Q: What does PBEsol (partly with r2SCAN force constants) + T-matrix and Boltzmann transport give for P on C's site in 3C-SiC (F-43m) (charge +1, no free-carrier scattering, 1e20 defects/cm³) (remark: the same calculation in r2SCAN missed its lab check on dopants that give free carriers; the defect's scattering is probably a little low; may not be converged in the phonon mesh)?
A: The kL (T = 200 K) is 492 W/m·K, the kL (T = 400 K) is 219 W/m·K and the kL (T = 600 K) is 145 W/m·K.